Simulation summary

crystal & symmetry & case & method & remark & result \\
\hline
WSnS3Se & Pmm2 & - & rVV10 & doubtful: the k-mesh, or the interpolation on it, may be too coarse & lattice constant a 3.452 Å; lattice constant b 11.26 Å; lattice constant c 6.855 Å \\
bismuth telluride (Bi$_2$Te) & P-3m1 & point defect Mn$_{\mathrm{Bi}}$ (site 2 of 3), substituted fraction x = 1/24 & r2SCAN+D3(BJ) & doubtful & substitution energy -0.73 eV \\
Sr2Pd4P3 & I-4m2 & Cl substituting for P (4-fold site), 1 in 15 & HSE12 & - & density of states within about 0.4 eV of the Fermi level 0.226 states/eV per atom \\
intermetallic Ti$_2$W (110) & I4/mmm & film thickness 9.0 Å & r2SCAN+SOC & - & density of states within about 0.2 eV of the Fermi level 1.397 states/eV per atom \\
calcium palladium tin germanide (Ca$_2$Pd$_4$SnGe$_3$) & P-4m2 & point defect Si$_{\mathrm{Ge}}$ (4-fold site), substituted fraction x = 1/12 & optB88-vdW & - & density of states within about 0.4 eV of the Fermi level 0.494 states/eV per atom \\
intermetallic Mn$_2$CoPd$_3$Ni$_9$ & Cm & - & GGA-PBEsol & - & mean distance from Co to its 12 nearest neighbours 2.507 Å; mean distance from Mn to its 12 nearest neighbours 2.513 Å \\
Bi$_4$CaSrBa$_2$Li$_4$ & C2/m & - & HSE & - & shear modulus (Hill average) 23.50 GPa; Young's modulus (Hill average) 56.22 GPa; energy of mixing from Li2BaSrBi2 and Li2BaCaBi2 in the P-3m1 structure 5.915 meV/atom; Poisson's ratio (Hill average) 0.196; longitudinal speed of sound in a polycrystal 3.276 km/s; transverse speed of sound in a polycrystal 2.014 km/s \\
Cd4HgSe5 & I-4m2 & (100) surface, 4.3 Å film & PET-OMat-S (machine-learned potential) & - & surface energy 0.19 J/m² \\
barium thioaluminate & I422 & - & r2SCAN+D4 & doubtful & hole mass (harmonic mean over directions) 1.797 m_e \\
LaAg3Sb2 & P-3m1 & (10-10) surface, 8.0 Å film & HISS & doubtful: it includes the strain energy of another functional's geometry & surface energy 0.83 J/m² \\
magnesium copper antimonide (MgCuSb) & P6$_3$mc & (10-10) surface plane, film thickness 11.2 Å & r²SCAN & - & surface energy 0.94 J/m² \\
MnLiTlRbH$_6$ & P3m1 & - & PBEsol+DMFT & - & largest lasting moment of a d shell in the paramagnet 2.232 μB; largest instantaneous moment of a d shell 2.530 μB \\